First-principles data

compound; system; theory; remark; solution energy (rutile GeO2 consumed, monoclinic HfO2 formed) [eV per Ge]
polar o-phase (Pca21) Hf0.5Zr0.5O2 (010) film with 6 layers of metal ions and vacuum on both sides; polar axis c, Hf and Zr in alternate planes, 2×1 cell, bare, doped with 1 Ge for Hf per 53 Å² cell, dopants in the second cation layer; one-shot HSE06 on r2SCAN+rVV10 orbitals and geometries; not checked against measurements; -0.197